Calculated properties

HfZrO₄ (Pc, monoclinic), W-for-Hf substitution, net spin 1 μB at charge +1 and 2 μB at charge 0 | DFT-HSE06 (remark: such values missed their lab check) | emission linewidth at 0 K for electron capture by the +1 charge state: 0.55 eV
self-trapped holes (a peroxide at charge +2) in amorphous InGaZnO4 (cooled at 270 K/ps), on atoms within a few Å of an O site at the top of the valence band, originally bonded to Zn at 1.94 Å, Zn at 1.99 Å, Zn at 2.00 Å, In at 2.22 Å, Fermi level at the conduction band minimum, against the perfect film | HISS (remark: a learned potential made the glass; not checked against measurements, and a related check on crystals missed; a single hole may be bound too weakly; one site in one model; includes a lasting rearrangement of the glass) | E_form, charge state +1: 2.82 eV
gas-phase reaction BrF₄⁻ → BrF₃⁻ + F | ωB97M-V//ωB97X-D3(BJ) (remark: not checked against measurements) | 0 K dissociation energy: 3.06 eV
diamond cubic Si, Re interstitial, charge -1, spin 1, about Td symmetry, nucleus: Si with 4 Si at 2.35 to 2.36 Å, 5.94 Å from the atom with the most spin, mean of 12 alike | DD-PBE0 on HSE06 geometries (remark: sensitive to the k-mesh; the isotropic part lacks core polarization) | A_iso(²⁹Si): -7.71 MHz | anisotropic ²⁹Si hyperfine constant b (A∥ = a + 2b): -0.38 MHz